DFT results

Compound; Symmetry; System; Theory; Result
hafnium mononitride (HfN); No. 225; hydrogen atoms randomly occupying nitrogen lattice sites, 2.9 per 100 lattice sites, or 6% of the N sites; DFT-PBEsol; "shortest distance from H to the nearest H 3.20 Å; shortest distance from H to the nearest N 3.14 Å; shortest distance from H to the nearest Hf 2.19 Å; shortest distance from N to the nearest N 3.13 Å; shortest distance from N to the nearest Hf 2.19 Å; shortest distance from Hf to the nearest Hf 3.12 Å"
iridium (Ir); No. 225; H atoms randomly occupying interstitial sites, 12.0 per 100 lattice sites; DFT-PBEsol; "shortest distance from H to the nearest H 2.53 Å; shortest distance from H to the nearest Ir 1.86 Å; shortest distance from Ir to the nearest Ir 2.63 Å"